{"compound": "Li2FeGeSe4", "space_group": "Pmn21", "method": "DFT-PBEsol", "net magnetization [μ_B/atom]": 0.50}
{"compound": "HgAsSb", "space_group": "P3m1", "system": "+2% biaxial strain in the (0001) plane", "method": "DFT-PBEsol", "calculated band gap [eV]": 0.00}